Q: What does r2SCAN's bands and phonons, by Fröhlich's formula give for AlMg<sub>2</sub>Ge<sub>2</sub>P<sub>5</sub> in C222<sub>1</sub>?
A: The Fröhlich parameter max(α<sub>e</sub>, α<sub>h</sub>) with r²SCAN phonons is 0.4.

Task: estimate the r2SCAN's bands and phonons, by Fröhlich's formula result for AcSCl in F-43m.
Answer: Fröhlich parameter max(α<sub>e</sub>, α<sub>h</sub>) with r²SCAN phonons 4.1

Q: What does r2SCAN's bands and phonons, by Fröhlich's formula give for chalcopyrite CuAlS2 in I-42d?
A: The Fröhlich parameter max(α<sub>e</sub>, α<sub>h</sub>) with r²SCAN phonons is 0.7.

Q: What does r2SCAN's bands and phonons, by Fröhlich's formula give for Zn<sub>3</sub>MgO<sub>4</sub> in Pmn2<sub>1</sub>?
A: The Fröhlich parameter max(α<sub>e</sub>, α<sub>h</sub>) with r²SCAN phonons is 3.0.